Calculated properties

formula, functional, nearest N neighbor distance at the minimum-energy binding site [Å], "height h at the preferred adsorption site, above the top atom of the clean surface [Å]", Bader charge at the lowest-energy site [e], absolute Hirshfeld spin moment of the adatom at its most stable site [μB]
single iron adatom on a bare TiN(100) surface, r2SCAN+rVV10, 1.86, 1.77, -0.07, 3.54